Calculated properties

We ran r²SCAN on oxygen vacancy (V_O) close to the interface between amorphous Al2O3 and amorphous InGaZnO4 (1.6 Å from interface 2 in a-InGaZnO4, coordinated by 2 In and 2 Zn) (remark: one site in one model; shallow levels aren't counted; includes a wider rearrangement of the stack; a lower structure may be missing) and found that its stable charge across the gap of amorphous InGaZnO4 is 2 e.

When an O vacancy with added H and F near the interface of amorphous SiO2 on amorphous InGaZnO4 (model 2) (0.4 Å into the amorphous SiO2 from interface 1) is calculated with HSE (remark: one site in one model; shallow levels aren't counted; includes a wider rearrangement of the stack; its depth differs with its charge), the stable charge across the gap of amorphous InGaZnO4 is 2 e.

When an O vacancy with added F near the interface of amorphous HfO2 on amorphous InGaZnO4 (5.7 Å into the amorphous HfO2 from interface 1) is calculated with HISS (remark: one site in one model; shallow levels aren't counted), the stable charge across the gap of amorphous InGaZnO4 is 1 e.